Calculated properties

Crystal, Space group, Functional, Absorption of a small sphere in water (400 to 700 nm) [μm²/μm³], Absorption of a small sphere in water (700 to 1350 nm) [μm²/μm³]
palladium gold germanide (Pd3Au2Ge), Cmmm, r2SCAN, 22, 5.0
lanthanum manganese germanide (LaMnGe3), P63/mmc, r2SCAN, 12, 5.0
Ca5Au2Cd, I4/mcm, r2SCAN, 61, 4.9
Zr3GeN2, P63/mmc, r2SCAN, 18, 3.4
C6HN2OS4, Fdd2, r2SCAN+rVV10, 12, 1.6
SrPtAl2 intermetallic, Cmcm, r2SCAN, 28, 7.0
fcc lanthanum metal, -, r2SCAN, 13, 2.8
Ba2MgAu3Sb4, P-4m2, r2SCAN+rVV10, 13, 8.2
CaCu3Zn2 intermetallic, Cmcm, r2SCAN, 24, 3.0
silver cobalt selenide (AgCoSe4), P2/m, r2SCAN, 15, 3.2
BaZn5Ga7 intermetallic, Imm2, r2SCAN, 6.0, 1.7
zirconium aluminum carbide (Zr4Al3C6), P63/mmc, r2SCAN, 12, 7.5
ScNbCr4 intermetallic, F-43m, r2SCAN, 10, 3.1
Nb4SiC3, P63/mmc, r2SCAN, 13, 4.2
lanthanum magnesium germanide (LaMgGe), P4/nmm, r2SCAN, 9.8, 3.3
La2Ni3RuSi4, P-4m2, r2SCAN, 17, 6.3
Zr4In2CP, P-3m1, r2SCAN, 15, 4.9
nickel gold selenide (Ni2AuSe4), P-1, r2SCAN, 24, 8.1
Ba2Pd4GeBi3, P-4m2, r2SCAN+rVV10, 28, 6.8
MgTi5Rh6 intermetallic, Immm, r2SCAN, 9.5, 7.1
Ni6GaAl2, P-3m1, r2SCAN, 25, 5.7
Sr2Au3Sn4Bi intermetallic, P-4m2, r2SCAN, 15, 5.0
Sr2GeSi, P21/m, r2SCAN, 9.5, 7.1
tantalum nickel germanide (Ta2Ni3Ge), P63/mmc, r2SCAN, 13, 3.9